Simulation summary

DFT-HSE06 run on wurtzite GaN (P63mc), Mn-S pair (Mn_Ga–S_N), charge 0, spin 5/2, about Cs symmetry, nucleus: Ga with 4 N at 1.91 to 1.96 Å, 3.22 Å from the atom with the most spin, mean of 2 alike (remark: the isotropic part lacks core polarization) finished: principal value of A(⁶⁹Ga) closest to zero = 9.32 MHz, ⁶⁹Ga principal hyperfine coupling constant (second largest in magnitude) = 10.0 MHz, principal value of A(⁶⁹Ga) with the greatest magnitude = 11.9 MHz